First-principles data

Within DFT (LDA), a SnAu3In(1 0 0) slab (No. 59) (7.4 Å film) (remark: doubtful: it includes the strain energy of another functional's geometry) is found to have a surface energy σ of 0.84 J m⁻².
Within DFT-HSE06, a RuCrNb2N2(1 1 0) slab (No. 99) (8.5 Å film) (remark: doubtful: it includes the strain energy of another functional's geometry) is found to have a surface energy σ of 2.22 J m⁻².
an ordered Ga0.5Al0.5Bi(11-20) slab (No. 160) (11.2 Å film) was studied in DFT-PBEsol, where its surface energy σ equals 0.44 J m⁻².
Within HSEsol, a Ga3Ni2Co(1 0 1) slab (No. 123) (10.7 Å film) (remark: doubtful: it includes the strain energy of another functional's geometry) is found to have a surface energy σ of 2.08 J m⁻².